Q: What does vdW-DF give for Ca4Ir [I41/amd] (remark: doubtful: it includes the strain energy of another functional's geometry)?
A: The formation enthalpy is -0.3 eV per atom.

Task: estimate the r²SCAN result for LaAl3Ge2 [P63/mmc].
Answer: lattice parameter a 4.562 Å and unit-cell parameter c 13.37 Å

Task: estimate the r²SCAN result for a neutral lead-site vacancy (site 4 of 4) in Pb7Se6Te [P-1] (28 atoms/cell).
Answer: mean outward relaxation of the nearest neighbours around the defect 0.053 Å and maximum host-atom displacement 0.181 Å

Q: What does HSE06 give for YNbN2(100) [Pnma] (slab thickness = 11.2 Å) (remark: doubtful: this k-mesh is coarse for a metal)?
A: The WF is 3.9 eV.

Task: estimate the HSE06 result for a zinc dopant on a gallium site (next to 1 Ga, 1 S and 2 Te) in a sheet of ordered GaTe0.5S0.5 (site fraction 1/16) (remark: doubtful).
Answer: VBM depth below vacuum 5.9 eV

Task: estimate the r²SCAN result for CoCu5Al(11-20) [R3m] (slab thickness = 5.1 Å).
Answer: spin polarisation near the Fermi level -21.30 % and largest local spin magnetic moment μ_spin 2.093 μ_B

Task: estimate the AM05 result for the neutral hydrogen interstitial in SrPd4Bi2 [I4/mcm] (supercell size: 28 atoms, reference: pure elements) (remark: doubtful: it includes the strain energy of another functional's geometry).
Answer: formation energy 0.2 eV

Task: estimate the PBEsol result for VW [Fd-3m].
Answer: electronic density of states near the Fermi level (within about 0.2 eV) 0.878 states/eV per atom and mean Fermi velocity ⟨vF⟩ 5.230 10⁵ m/s

Task: estimate the LDA result for the (11-20) surface of Rh3Cu [P-6m2] (8.0 Å film).
Answer: WF 4.9 eV

Task: estimate the HSEsol result for Ta4NiP(101) [P4/mcc] (slab thickness = 3.8 Å) (remark: doubtful: it includes the strain energy of another functional's geometry).
Answer: E_surf 2.7 J/m2

Q: What does SG4 give for Ru substituting for Ir in TaIrSi [F-43m] (1 in 16)?
A: The substitutional energy is 1.5 eV.

Q: What does r²SCAN give for Ba4SbI5 [C2/m]?
A: The hole conductivity effective mass (directional harmonic mean) is 0.790 mₑ.

Task: estimate the PBEsol result for La3In2Ga2(010) [C2/m] (slab thickness = 6.2 Å).
Answer: E_surf 1.0 J/m2

Task: estimate the PET-OMat-S (machine-learned potential) result for a phosphorus dopant on an arsenic site in Ca2AlGeAs [P-1] (site fraction 1/6).
Answer: substitutional energy 0.0 eV

Q: What does r²SCAN give for the (001) surface of Ti2Nb [I4/mmm] (17.5 Å film)?
A: The electronic density of states near the Fermi level (within about 0.2 eV) is 1.663 states/eV per atom.

Q: What does PBEsol give for MnPd10 [C2/m]?
A: The total magnetic moment per atom is 0.5 μB per atom.